compound & space group & functional & result \\
\hline
IrCu$_{2}$Zn & P4/mmm & r²SCAN & product of resistivity and electron mean free path along the least favourable axis 9.18 ×10⁻¹⁶ Ω m² \\
Zr4AgIn & Cmmm & r²SCAN & reflectance at a wavelength of 450 nm 58 %; reflectance at a wavelength of 550 nm 54 %; reflectance at a wavelength of 633 nm 55 %; reflectance at a wavelength of 650 nm 55 % \\
Tl2Cd2(SO4)3 & P212121 & r²SCAN & distance between the nearest sulfur and oxygen atoms 1.47 Å; distance between the nearest cadmium and oxygen atoms 2.24 Å; distance between the nearest thallium and oxygen atoms 2.73 Å \\
Ba$_{2}$BiAlS$_{5}$ & Cmc2$_{1}$ & r2SCAN+rVV10 shifted to the HSE06 gap & static index of refraction (electronic only) 2.46; high-frequency dielectric constant ε$_{∞}$ 6.05; refractive index n (λ = 589 nm) 2.63; optical anisotropy Δn in the long-wavelength limit 0.082; birefringence value (Δn) at λ = 589 nm 0.105; Abbe number V$_{d}$ 11 \\
Na3Ca2AmO6 & C2/m & r²SCAN & electron effective mass 5.70 m₀ \\
Pd$_{2}$Au & I4/mmm & r²SCAN & mean net atomic charge of Pd from Bader analysis 0.04 e; mean net atomic charge of Au from Bader analysis -0.08 e \\
SrZn2Al6 & P4/mmm & r²SCAN & 3d-projected electron count per Zn site in the occupied bands 9.9; band center ε_3d − E$_{F}$ of occupied Zn states -7.72 eV; 3p-projected electron count per Al site in the occupied bands 2.3; band center ε_3p − E$_{F}$ of occupied Al states -3.89 eV \\
SrMgIn$_{3}$ & I-4m2 & r²SCAN & mean atoms-in-molecules (AIM) basin volume for Sr 22.2 Å³; mean atoms-in-molecules (AIM) basin volume for Mg 8.9 Å³; mean atoms-in-molecules (AIM) basin volume for In 36.2 Å³ \\
TlFeNpO$_{6}$ & P-31c & r2SCAN+U & distance between the nearest iron and oxygen atoms 2.03 Å; distance between the nearest neptunium and oxygen atoms 2.06 Å; distance between the nearest thallium and oxygen atoms 2.29 Å \\
Sr2NiO3Cl & P4/nmm & r2SCAN+U & mean atoms-in-molecules (AIM) basin volume for Sr 16.2 Å³; mean atoms-in-molecules (AIM) basin volume for Ni 8.3 Å³; mean atoms-in-molecules (AIM) basin volume for O 13.2 Å³; mean atoms-in-molecules (AIM) basin volume for Cl 27.5 Å³ \\
YAg$_{3}$Ni$_{4}$O$_{12}$ & Im-3 & HSE06 & calculated band gap 0.00 eV \\
PtSn$_{6}$Sb & C2/m & r²SCAN & mean atoms-in-molecules (AIM) basin volume for Pt 26.1 Å³; mean atoms-in-molecules (AIM) basin volume for Sn 29.0 Å³; mean atoms-in-molecules (AIM) basin volume for Sb 34.0 Å³ \\